## ScInZr$_{2}$C$_{4}$ (space group Cmmm, orthorhombic)
hybrid DFT (HSE06) results
calculated E$_{g}$: 0.0 eV

## LaPtI (space group P$\bar{3}$m1, trigonal)
MACE-MPA-0+D3(BJ) (machine-learned potential) results
elastic stiffness coefficient c$_{44}$: 8.53 GPa
isotropic Poisson ratio (VRH): 0.349